Calculated properties

Σ3 (110) twist grain boundary in CsCl-type NiAl; PBEsol + Landauer transport (remark: the same calculation in r2SCAN missed its lab check on pure metals' clean boundaries); resistance-area product: 0.443 fΩ m²; mean electron reflectivity: 31.4 %; Landauer–Büttiker conductance per unit area: 0.7086 ×10¹⁵ S/m²